Calculated properties

r²SCAN gives Ca1 La2 O6 Ti1 (space group P2$_{1}$/c, monoclinic) an electron DOS effective mass of 2.3 m₀, a 300 K effective density of conduction-band states N$_{C}$ of 8.8e+19 cm⁻³, an energy distance from the lowest conduction band to the next of 0.00 eV, a valence-band hole effective mass of 4.1 m₀, a hole DOS effective mass of 11 m₀ and an effective density of states in the valence band at room temperature of 9.1e+20 cm⁻³.
r²SCAN predicts that Ba4 Cd1 O12 Ru3 (space group C2/m, monoclinic) has an electron DOS effective mass of 7.4 m₀, a 300 K effective density of conduction-band states N$_{C}$ of 5.1e+20 cm⁻³, an energy offset of the next same-spin conduction band of 0.04 eV, an opposite-spin CB edge relative to the overall CB minimum of 0.29 eV, a valence-band hole effective mass of 10 m₀ and a hole DOS effective mass of 11 m₀.
r2SCAN+rVV10 predicts that Ba1 P1 (space group P-62m, hexagonal) has an electron DOS effective mass of 0.50 m₀, a 300 K effective density of conduction-band states N$_{C}$ of 9e+18 cm⁻³, an energy distance from the lowest conduction band to the next of 0.44 eV, a valence-band hole effective mass of 1.9 m₀, a hole DOS effective mass of 3.7 m₀ and an effective density of states in the valence band at room temperature of 1.8e+20 cm⁻³.
r2SCAN+rVV10 gives Cl6 Ru1 Tl2 (space group I4/mmm, tetragonal) an electron DOS effective mass of 7.9 m₀, a 300 K effective density of conduction-band states N$_{C}$ of 5.6e+20 cm⁻³, an energy offset of the next same-spin conduction band of 0.00 eV, a valence-band hole effective mass of 5.5 m₀, a hole DOS effective mass of 6.6 m₀ and an effective density of states in the valence band at room temperature of 4.3e+20 cm⁻³.
r²SCAN predicts that Pb2(BO3)F (space group P63/m) has an electron DOS effective mass of 1.5 m₀, a 300 K effective density of conduction-band states N$_{C}$ of 4.4e+19 cm⁻³, an energy distance from the lowest conduction band to the next of 0.23 eV, a valence-band hole effective mass of 3.0 m₀, a hole DOS effective mass of 11 m₀ and an effective density of states in the valence band at room temperature of 8.9e+20 cm⁻³.
r²SCAN gives Ga1 Nb1 Pt1 (space group F-43m, cubic) an electron DOS effective mass of 0.52 m₀, a 300 K effective density of conduction-band states N$_{C}$ of 9.4e+18 cm⁻³, an energy distance from the lowest conduction band to the next of 0.43 eV, a valence-band hole effective mass of 0.32 m₀, a hole DOS effective mass of 4.1 m₀ and an effective density of states in the valence band at room temperature of 2.1e+20 cm⁻³.
r²SCAN gives Cr2 Mg1 O8 Sr1 (space group P-3m1, trigonal) an electron DOS effective mass of 15 m₀, a 300 K effective density of conduction-band states N$_{C}$ of 1.4e+21 cm⁻³, an energy distance from the lowest conduction band to the next of 0.00 eV, a valence-band hole effective mass of 2.3 m₀, a hole DOS effective mass of 4.0 m₀ and an effective density of states in the valence band at room temperature of 2e+20 cm⁻³.
r²SCAN gives Ga1 O6 Rh1 Sr3 (space group R-3c, rhombohedral) an electron DOS effective mass of 0.50 m₀, a 300 K effective density of conduction-band states N$_{C}$ of 9e+18 cm⁻³, an energy distance from the lowest conduction band to the next of 0.11 eV, a valence-band hole effective mass of 3.5 m₀, a hole DOS effective mass of 8.1 m₀ and an effective density of states in the valence band at room temperature of 5.8e+20 cm⁻³.
r²SCAN predicts that Cd1 O6 Pt1 Sr3 (space group R-3c, rhombohedral) has an electron DOS effective mass of 0.49 m₀, a 300 K effective density of conduction-band states N$_{C}$ of 8.6e+18 cm⁻³, an energy distance from the lowest conduction band to the next of 0.10 eV, a valence-band hole effective mass of 2.1 m₀, a hole DOS effective mass of 4.6 m₀ and an effective density of states in the valence band at room temperature of 2.5e+20 cm⁻³.
r2SCAN+rVV10 gives Cs2 Na1 Sb1 (space group P6$_{3}$/mmc, hexagonal) an electron DOS effective mass of 0.20 m₀, a 300 K effective density of conduction-band states N$_{C}$ of 2.2e+18 cm⁻³, an energy distance from the lowest conduction band to the next of 1.35 eV, a valence-band hole effective mass of 3.3 m₀, a hole DOS effective mass of 11 m₀ and an effective density of states in the valence band at room temperature of 9.3e+20 cm⁻³.
r2SCAN+U+rVV10 predicts that C20H28MnNa2O26 (space group C2/m) has an electron DOS effective mass of 6.0 m₀, a 300 K effective density of conduction-band states N$_{C}$ of 3.7e+20 cm⁻³, an energy offset of the next same-spin conduction band of 0.38 eV, an opposite-spin CB edge relative to the overall CB minimum of 0.01 eV, a hole DOS effective mass of 13 m₀ and an effective density of states in the valence band at room temperature of 1.2e+21 cm⁻³.
r²SCAN predicts that ordered BeTe$_{0.5}$Se$_{0.5}$ (space group P-4m2, tetragonal) has an electron DOS effective mass of 0.36 m₀, a 300 K effective density of conduction-band states N$_{C}$ of 5.4e+18 cm⁻³, an energy distance from the lowest conduction band to the next of 1.27 eV, a valence-band hole effective mass of 0.40 m₀, a hole DOS effective mass of 1.1 m₀ and an effective density of states in the valence band at room temperature of 2.7e+19 cm⁻³.
r2SCAN+rVV10 gives Bi1 Cl5 Hg4 S2 (space group P2$_{1}$, monoclinic) an electron DOS effective mass of 0.62 m₀, a 300 K effective density of conduction-band states N$_{C}$ of 1.2e+19 cm⁻³, an energy distance from the lowest conduction band to the next of 0.22 eV, a valence-band hole effective mass of 1.9 m₀, a hole DOS effective mass of 2.8 m₀ and an effective density of states in the valence band at room temperature of 1.2e+20 cm⁻³.
r2SCAN+rVV10 gives ordered Cs$_{0.5}$K$_{1.5}$S (space group P-4m2, tetragonal) an electron DOS effective mass of 0.37 m₀, a 300 K effective density of conduction-band states N$_{C}$ of 5.7e+18 cm⁻³, an energy distance from the lowest conduction band to the next of 0.76 eV, a valence-band hole effective mass of 2.7 m₀, a hole DOS effective mass of 2.6 m₀ and an effective density of states in the valence band at room temperature of 1e+20 cm⁻³.
r2SCAN+U gives Ni1 O6 Ru1 Sb1 (space group P-31c, trigonal) an electron DOS effective mass of 5.3 m₀, a 300 K effective density of conduction-band states N$_{C}$ of 3.1e+20 cm⁻³, an energy offset of the next same-spin conduction band of 0.00 eV, a valence-band hole effective mass of 3.1 m₀, a hole DOS effective mass of 4.4 m₀ and an effective density of states in the valence band at room temperature of 2.3e+20 cm⁻³.
r²SCAN gives Ba1 Mg2 O7 Ti2 (space group Imm2, orthorhombic) an electron DOS effective mass of 4.3 m₀, a 300 K effective density of conduction-band states N$_{C}$ of 2.2e+20 cm⁻³, an energy distance from the lowest conduction band to the next of 0.25 eV, a valence-band hole effective mass of 1.8 m₀, a hole DOS effective mass of 4.3 m₀ and an effective density of states in the valence band at room temperature of 2.2e+20 cm⁻³.
r2SCAN+U predicts that Co2 Mn1 O24 P6 Ti3 (space group P1, triclinic) has an electron DOS effective mass of 12 m₀, a 300 K effective density of conduction-band states N$_{C}$ of 1.1e+21 cm⁻³, an energy offset of the next same-spin conduction band of 0.00 eV, a hole DOS effective mass of 21 m₀, an effective density of states in the valence band at room temperature of 2.4e+21 cm⁻³ and a spacing between the uppermost valence band and the next one of like spin of 0.00 eV.
r²SCAN gives Cr1 Cs1 P2 S7 (space group C2, monoclinic) an electron DOS effective mass of 8.1 m₀, a 300 K effective density of conduction-band states N$_{C}$ of 5.7e+20 cm⁻³, an energy offset of the next same-spin conduction band of 0.02 eV, a valence-band hole effective mass of 6.0 m₀, a hole DOS effective mass of 5.8 m₀ and an effective density of states in the valence band at room temperature of 3.5e+20 cm⁻³.
r2SCAN+U gives F12 Rb5 Ti2 (space group P1, triclinic) an electron DOS effective mass of 30 m₀, a 300 K effective density of conduction-band states N$_{C}$ of 4.1e+21 cm⁻³, an energy offset of the next same-spin conduction band of 0.04 eV, an opposite-spin CB edge relative to the overall CB minimum of 0.00 eV, a hole DOS effective mass of 14 m₀ and an effective density of states in the valence band at room temperature of 1.3e+21 cm⁻³.
r²SCAN gives CuNiSbS4 (space group Imma) an electron DOS effective mass of 0.61 m₀, a 300 K effective density of conduction-band states N$_{C}$ of 1.2e+19 cm⁻³, an energy offset of the next same-spin conduction band of 0.02 eV, a valence-band hole effective mass of 1.2 m₀, a hole DOS effective mass of 2.0 m₀ and an effective density of states in the valence band at room temperature of 7e+19 cm⁻³.
r²SCAN gives O2 Si1 (space group R-3, rhombohedral) an electron DOS effective mass of 0.61 m₀, a 300 K effective density of conduction-band states N$_{C}$ of 1.2e+19 cm⁻³, an energy distance from the lowest conduction band to the next of 3.03 eV, a valence-band hole effective mass of 8.7 m₀, a hole DOS effective mass of 9.4 m₀ and an effective density of states in the valence band at room temperature of 7.2e+20 cm⁻³.
r2SCAN+U+rVV10 gives Ce1 Cl8 Li2 Mn1 (space group P2/m, monoclinic) an electron DOS effective mass of 27 m₀, a 300 K effective density of conduction-band states N$_{C}$ of 3.6e+21 cm⁻³, an energy offset of the next same-spin conduction band of 0.08 eV, an opposite-spin CB edge relative to the overall CB minimum of 0.05 eV, a valence-band hole effective mass of 6.8 m₀ and an in-plane hole effective mass m*$_{h}$,∥ of 5.0 m₀.
r2SCAN+rVV10 predicts that F2 O6 S2 Zn1 (space group P-3, trigonal) has an electron DOS effective mass of 0.63 m₀, a 300 K effective density of conduction-band states N$_{C}$ of 1.2e+19 cm⁻³, an energy distance from the lowest conduction band to the next of 2.16 eV, a valence-band hole effective mass of 3.8 m₀, a hole DOS effective mass of 16 m₀ and an effective density of states in the valence band at room temperature of 1.6e+21 cm⁻³.
r2SCAN+rVV10 gives Cl5 Cs3 I2 Sn2 (space group I4/mmm, tetragonal) an electron DOS effective mass of 0.82 m₀, a 300 K effective density of conduction-band states N$_{C}$ of 1.9e+19 cm⁻³, an energy distance from the lowest conduction band to the next of 0.00 eV, a valence-band hole effective mass of 0.26 m₀, a hole DOS effective mass of 0.61 m₀ and an effective density of states in the valence band at room temperature of 1.2e+19 cm⁻³.